Formula, Space group, System, Theory, Remark, Result
Y₂ScInN₄, "Pmmm, No. 47", -, DFT-PBEsol, -, B0 177 GPa
CdZnTe₂, "Pmm2, No. 25", -1% biaxial strain in the (001) plane, RS-DDH, -, calculated lowest direct band-gap energy E_dir 1.695 eV
ZnSc2InN, P4/mmm, -, N12, without LO-TO splitting, ω_max(Γ) 400 cm^-1
MnNi₃, "R-3m, No. 166", -, PBEsol+DMFT, -, max. long-lived d moment (PM state) 3.442 Bohr magnetons; highest instantaneous on-site magnetic moment of the d electrons 3.622 Bohr magnetons
CsAuCdSe₂, "Cmme, No. 67", -0.75% biaxial strain in the (001) plane, RS-DDH, -, calculated E_gap 3.04 eV
Ta₂VC₃, "P4/mmm, No. 123", -, DFT-PBEsol, -, volume 10.3 Å3/atom
rutile VO2, P42/mnm, -, HSE12, -, magnetization M 0.33 Bohr magnetons per atom
Pb₄GeSn₃, "P2, No. 3", -, DFT-PBEsol, -, volume 36.4 Å3/atom
CsInBr₂, "R-3m, No. 166", -, M06-SX, -, calculated lowest direct band-gap energy E_dir 3.762 eV
NbMo₄Si, "Amm2, No. 38", +2% uniaxial strain along [001], DFT (LDA), -, N(E) within ~0.2 eV of EF 0.829 states/eV per atom
Ag2Ni3As, R-3m, -, DFT-HSE06, doubtful: it includes the strain energy of another functional's geometry, heat of formation -0.04 eV atom⁻¹
Co₂TaSi₂, "I4/mmm, No. 139", -, DFT-PBEsol, -, electron-phonon resistivity at 300 K 13.3 uOhm cm
Ba₂SrCaS₄, "P2/m, No. 10", -, DFT-PBEsol, without LO-TO splitting, ω_max(Γ) 247 cm^-1
TiAu4, I4/m, -, DFT (LDA), -, N(E) within ~0.2 eV of EF 0.707 states/eV per atom
Cu₄Fe₂SiGeS₈, "Pm, No. 6", -, BEEF-vdW, -, calculated E_gap 0.20 eV
Ca4GeTe5, I4, -, DFT-HSE06, -, heat of formation -1.46 eV atom⁻¹
Zn₄S₂SeTe, "P3m1, No. 156", -, revTPSS, -, average electron effective mass 0.14 m₀
MgZn₄Se₂STe₂, "Cm, No. 8", -, HISS+SOC, -, directionally averaged hole effective mass (harmonic mean) 0.329 m₀; excess enthalpy over a mechanical mixture of Cm MgZn₄Se₃Te₂ and Cm MgZn₄S₃Te₂ 2.359 meV/atom
PdAl₂, "Fm-3m, No. 225", "+3.6% biaxial strain in the (001) plane, other dimensions held", PET-MAD-S 1.6 (machine-learned potential), -, energy difference ΔE with respect to the unstrained lattice 31.61 meV/atom; avg. in-plane stress (+ = tension) 7.563 GPa
Ba2ZrNbO6, Fm-3m, -, HSEsol, -, calculated E_gap 0.00 eV
Hf₂SnSTe₃Se₂, "P1, No. 1", -, rVV10, doubtful: the cell and its end members may not have kept one structure, excess enthalpy over a mechanical mixture of Cm Hf₂SnSSe₅ and Cm Hf₂SnSTe₅ 9.355 meV/atom
ZrTiPt2Si2, P-4m2, -, LAK, -, calculated E_gap 1.27 eV
TiNi₂, "Cmcm, No. 63", +1% uniaxial strain along [010], DFT-r2SCAN, -, energy difference ΔE with respect to the unstrained lattice 0.534 meV/atom; axial stress under uniaxial loading (tensile positive) 1.587 GPa
Hf₂TiRu₃Fe₃Sn₃, "Imm2, No. 44", -, DFT-r2SCAN, -, calculated density 11.18 g/cm³; avg. NN distance rNN 2.680 angstrom; cell parameter a 4.418 angstrom; b-axis lattice constant 13.25 angstrom; c lattice constant 6.249 angstrom; average distance from the Sn site to its first coordination shell 2.846 angstrom